{"formula": "AlN", "sg": "P63mc", "case": "ordered alloy with Zn on 1 of 8 Al sites, wurtzite structure, neutral Al7ZnN8 cell of symmetry P3m1, in shear on (10-10) along [-12-10], other stresses relaxed", "xc": "r2SCAN", "volume change (at 1.4% shear strain) [%]": 0.0, "volume change (at 3.5% shear strain) [%]": 0.0, "volume change (at 7% shear strain) [%]": -0.2, "volume change (at 10.5% shear strain) [%]": -0.4, "volume change (at 14% shear strain) [%]": -0.8, "volume change (at 17.5% shear strain) [%]": -1.3}
{"formula": "cubic Mo", "sg": "Im-3m", "case": "triaxial tension, σ1 = σ2 = σ3", "xc": "r2SCAN", "volume change (at 0.8% mean linear strain) [%]": 2.4, "volume change (at 2% mean linear strain) [%]": 6.1, "volume change (at 4% mean linear strain) [%]": 12.5}
{"formula": "tetragonal MoSi2", "sg": "I4/mmm", "case": "C11b structure, uniaxial compression along [001], all other stress components relaxed", "xc": "r2SCAN", "volume change (at 12% compressive strain) [%]": -6.9, "volume change (at 14% compressive strain) [%]": -7.5, "volume change (at 16% compressive strain) [%]": -7.7}
{"formula": "trigonal SiO2", "sg": "P3_121", "case": "α-quartz structure, uniaxial tension along [0001], all other stress components relaxed", "xc": "r2SCAN", "volume change (at 42.5% tensile strain) [%]": 13.8, "volume change (at 45% tensile strain) [%]": 14.8}
{"formula": "cubic AlNi", "sg": "Pm-3m", "case": "tensile axis ∥ [100], all other σij = 0", "xc": "r2SCAN", "remark": "past the first instability in r2SCAN", "volume change (at 55% tensile strain) [%]": 21.8, "volume change (at 57.5% tensile strain) [%]": 23.5, "volume change (at 60% tensile strain) [%]": 25.2, "volume change (at 62.5% tensile strain) [%]": 26.9, "volume change (at 65% tensile strain) [%]": 28.6, "volume change (at 67.5% tensile strain) [%]": 30.3}
{"formula": "Rh", "sg": "Fm-3m", "case": "under a constant hydrostatic pressure of 4 GPa, in tension along [100], other stresses relaxed, stress and strain counted from the hydrostatic state", "xc": "r2SCAN", "remark": "run without spin, though a magnetic state lies lower at the highest stress; past the first instability in r2SCAN", "volume change (at 27.5% tensile strain) [%]": 12.6, "volume change (at 30% tensile strain) [%]": 14.0, "volume change (at 32.5% tensile strain) [%]": 15.4, "volume change (at 35% tensile strain) [%]": 16.9, "volume change (at 37.5% tensile strain) [%]": 18.3}
{"formula": "Si", "sg": "Fd-3m", "case": "ordered substitutional alloy with Pb occupying 1/16 of the Si sites, cell formula Si15Pb, SG F-43m, charge 0, shear plane (111), shear direction [11-2], other σij = 0", "xc": "r2SCAN", "volume change (at 1.4% shear strain) [%]": 0.0, "volume change (at 3.5% shear strain) [%]": 0.0, "volume change (at 7% shear strain) [%]": -0.1, "volume change (at 10.5% shear strain) [%]": -0.3, "volume change (at 14% shear strain) [%]": -0.7, "volume change (at 17.5% shear strain) [%]": -1.1}
{"formula": "hexagonal Ru", "sg": "P6_3/mmc", "case": "shear plane (10-10), shear direction [-12-10], remaining stresses zero", "xc": "r2SCAN", "volume change (at 1.4% shear strain) [%]": 0.0, "volume change (at 3.5% shear strain) [%]": 0.1, "volume change (at 7% shear strain) [%]": 0.3, "volume change (at 10.5% shear strain) [%]": 0.7}
{"formula": "CoSi2", "sg": "Fm-3m", "case": "fluorite-type structure, in compression along [100], other stresses relaxed", "xc": "r2SCAN", "volume change (at 0.8% compressive strain) [%]": -0.2, "volume change (at 2% compressive strain) [%]": -0.5, "volume change (at 4% compressive strain) [%]": -1.0, "volume change (at 6% compressive strain) [%]": -1.6, "volume change (at 8% compressive strain) [%]": -2.2, "volume change (at 10% compressive strain) [%]": -2.9}
{"formula": "TiSi2", "sg": "Fddd", "case": "C54 structure, axes b < a < c, in compression along [001], other stresses relaxed", "xc": "r2SCAN", "volume change (at 0.8% compressive strain) [%]": -0.6, "volume change (at 2% compressive strain) [%]": -1.4, "volume change (at 4% compressive strain) [%]": -2.7, "volume change (at 6% compressive strain) [%]": -3.8, "volume change (at 8% compressive strain) [%]": -4.7, "volume change (at 10% compressive strain) [%]": -5.4}
{"formula": "cubic BN", "sg": "F-43m", "case": "tensile axis ∥ [100], all other σij = 0", "xc": "r2SCAN", "remark": "past the first instability in r2SCAN", "volume change (at 27.5% tensile strain) [%]": 25.7, "volume change (at 30% tensile strain) [%]": 28.8, "volume change (at 32.5% tensile strain) [%]": 32.0, "volume change (at 35% tensile strain) [%]": 35.3, "volume change (at 37.5% tensile strain) [%]": 38.8, "volume change (at 40% tensile strain) [%]": 42.4}
{"formula": "rhombohedral Al2O3", "sg": "R-3c", "case": "corundum lattice, sheared along [2-1-10] on the (0001) plane, remaining stresses kept at zero", "xc": "r2SCAN", "volume change (at 19.2% shear strain) [%]": 3.9, "volume change (at 21% shear strain) [%]": 9.2}
{"formula": "Ge", "sg": "Fd-3m", "case": "under a constant hydrostatic pressure of 8 GPa, in tension along [100], other stresses relaxed, stress and strain counted from the hydrostatic state", "xc": "r2SCAN", "remark": "past the first instability in r2SCAN", "volume change (at 22.5% tensile strain) [%]": 9.8, "volume change (at 23.5% tensile strain) [%]": 9.8, "volume change (at 25% tensile strain) [%]": 9.9, "volume change (at 27.5% tensile strain) [%]": 9.1}
{"formula": "rhombohedral NbLiO3", "sg": "R3c", "case": "LiNbO3-type phase, uniaxially strained normal to (10-10), no Poisson relaxation", "xc": "r2SCAN", "volume change (at 1.2% tensile strain) [%]": 1.2, "volume change (at 3% tensile strain) [%]": 3.0, "volume change (at 6% tensile strain) [%]": 6.0, "volume change (at 7.5% tensile strain) [%]": 7.5, "volume change (at 8.2% tensile strain) [%]": 8.2}
{"formula": "tetragonal ZrO2", "sg": "P4_2/nmc", "case": "tetragonal structure, in shear on (010) along [100], other stresses relaxed", "xc": "r2SCAN", "remark": "past the first instability in r2SCAN", "volume change (at 10.5% shear strain) [%]": 0.9, "volume change (at 14% shear strain) [%]": 1.7, "volume change (at 17.5% shear strain) [%]": 2.9, "volume change (at 19.5% shear strain) [%]": 4.2, "volume change (at 21% shear strain) [%]": 5.6, "volume change (at 21.9% shear strain) [%]": 6.8}
{"formula": "cubic Ta", "sg": "Im-3m", "case": "tensile axis ∥ [110], all other σij = 0", "xc": "r2SCAN", "volume change (at 1% tensile strain) [%]": 0.3, "volume change (at 2.5% tensile strain) [%]": 0.8, "volume change (at 5% tensile strain) [%]": 1.6, "volume change (at 7.5% tensile strain) [%]": 2.4}